DFT results

FeB-type TiSi in Pnma (+1% biaxial strain in the (001) plane) was studied in r2SCAN+D3(BJ), where its mean atomic volume equals 14.7 Å³ per atom.